| Crystal | Space group | Case | Method | Remark | Surface energy γ [J/m²] |
|---|---|---|---|---|---|
| (10-11)-oriented Al<sub>2</sub>Sn<sub>3</sub>F<sub>12</sub> surface | #161 | - | r2SCAN meta-GGA | - | 0.09 |
| (10-1)-oriented Sn<sub>8</sub>Si<sub>4</sub>TeSe<sub>5</sub>S<sub>10</sub> surface | #1 | - | r2SCAN meta-GGA | - | 0.09 |
| (10-17)-oriented Ca<sub>4</sub>PbTe<sub>5</sub> surface | #166 | - | r2SCAN+rVV10 | - | 0.49 |
| (21-30)-oriented Hf<sub>2</sub>IrAl<sub>3</sub> surface | #194 | - | r2SCAN meta-GGA | - | 1.99 |
| (110)-oriented TlFeOF<sub>2</sub> surface | #123 | - | r2SCAN+U | - | 0.40 |
| Fe3Ni3B2 | P21 | (110) surface | r2SCAN meta-GGA | - | 2.40 |
| (30-31)-oriented Cr<sub>3</sub>CoBe<sub>3</sub>B<sub>2</sub> surface | #189 | - | DFT (PBEsol) | - | 3.36 |
| Ba3MgTe2S3 | P63/m | (21-30) surface | r2SCAN meta-GGA | - | 0.35 |
| (130)-oriented post-perovskite calcium iridate surface | - | - | r2SCAN meta-GGA | - | 1.37 |
| (21-31)-oriented Co<sub>3</sub>Be<sub>4</sub>B<sub>2</sub> surface | #189 | treated as non-magnetic | r2SCAN meta-GGA | - | 2.38 |
| Sc2FeCu | Fm-3m | (110) surface | r2SCAN meta-GGA | - | 1.43 |
| (001)-oriented PbSc<sub>3</sub>Te<sub>6</sub> surface | #12 | - | r2SCAN meta-GGA | - | 0.18 |
| (11-20)-oriented GaBCH<sub>3</sub>F<sub>3</sub> surface | #164 | - | r2SCAN+D4 | perhaps lowered by a distortion | 0.04 |
| BaCaSn6 | P4/mmm | (112) surface | DFT-LDA | - | 0.53 |
| (113)-oriented Sr<sub>6</sub>PbFe<sub>4</sub>O<sub>10</sub>Br<sub>4</sub>Cl<sub>2</sub> surface | #115 | - | r2SCAN+U | - | 0.69 |
| (102)-oriented AgCuHgGeTe<sub>4</sub> surface | #82 | - | r2SCAN meta-GGA | - | 0.30 |
| (0001)-oriented Na<sub>4</sub>Li<sub>2</sub>O surface | #164 | - | r2SCAN meta-GGA | - | 0.09 |
| (11-20)-oriented rhombohedral barium cerate surface | - | - | r2SCAN meta-GGA | - | 0.89 |
| ThRhSn | P-62m | (20-21) surface | r2SCAN+rVV10 | - | 1.52 |
| AgCdInS3 | Cm | (51-2) surface | r2SCAN+rVV10 | - | 0.57 |
| (11-20)-oriented rhombohedral germanium selenide surface | #160 | - | r2SCAN+rVV10 | - | 0.45 |
| Mg3N2 | Pbcn | (211) surface | r2SCAN meta-GGA | - | 1.60 |
| (310)-oriented CaAlTiN<sub>3</sub> surface | #9 | - | DFT (PBEsol) | may be polar | 1.86 |
| MgCd2Sb6 | I4122 | (213) surface | r2SCAN+rVV10 | - | 0.53 |